DFT results

At the r²SCAN shifted to the HSE06 gap level, Na3Np3ZrS8 [R-3m] shows an index of refraction at 589 nm for light polarized perpendicular to the c-axis of 3.00 and a refractive index at 589 nm for light polarized along c of 2.31.